Task: estimate the r2SCAN-L result for Ga substituting for Mo in A15 Mo3Si in Pm-3n (1 in 24) (remark: doubtful: it includes the strain energy of another functional's geometry).
Answer: ΔE_sub 1.66 eV

Task: estimate the hybrid DFT (HSE06) result for the W(Ta) defect in TaPtZn₂ in P4mm, no. 99 (1 out of 8) (remark: doubtful: it includes the strain energy of another functional's geometry).
Answer: ΔE_sub 0.79 eV

Task: estimate the PET-OMAD-S (machine-learned potential) result for the Se(P) defect in Ba₈Pd₃P in R3̄m, no. 166 (1 out of 4).
Answer: ΔE_sub -1.33 eV

Q: What does r2SCAN+rVV10+SOC give for the N(Se) defect (site 2 of 3) in Y₆AsSe₅ in C2/m, no. 12 (1 out of 15) (remark: doubtful: it includes the strain energy of another functional's geometry)?
A: The ΔE_sub is 0.69 eV.

Task: estimate the PET-MAD-S 1.6 (machine-learned potential) result for the Ga(Sn) defect (site 1 of 2) in Ni₆AuIn₃Sn₂ in Pmm2, no. 25 (1 out of 4).
Answer: ΔE_sub -0.12 eV

Q: What does hybrid DFT (HSE06) give for the Pt(V) defect in cubic spinel ZnV₂O₄ (1 out of 8) (remark: not the ground state)?
A: The ΔE_sub is 6.32 eV.

Task: estimate the hybrid DFT (HSE06) result for the Ta(Nb) defect (14-fold site) in Ti₂Nb₅Mo in I4/mmm, no. 139 (1 out of 20).
Answer: ΔE_sub -0.03 eV

Q: What does DFT (r2SCAN) give for the Mg(Ag) defect in Y₂Pd₅Ag in I4/mmm, no. 139 (1 out of 4) (remark: doubtful)?
A: The ΔE_sub is -0.03 eV.

Task: estimate the DFT (r2SCAN) result for the Bi(Hf) defect (next to 2 S, 1 Se and 3 Te) in Hf₃S₂SeTe₃ in Cm, no. 8 (1 out of 9) (remark: doubtful: it includes the strain energy of another functional's geometry).
Answer: ΔE_sub 3.55 eV

Task: estimate the hybrid DFT (HSE06) result for Mn substituting for Mo in beta-MoGe2 in I4/mmm (1 in 9).
Answer: ΔE_sub 1.76 eV

Task: estimate the r2SCAN+rVV10 result for As substituting for Ge in FeGe2 in I4/mcm (1 in 16).
Answer: ΔE_sub 0.03 eV

Task: estimate the GAM result for the Au(Ge) defect in orthorhombic copper germanium selenide (1 out of 5) (remark: doubtful: it includes the strain energy of another functional's geometry).
Answer: ΔE_sub 1.19 eV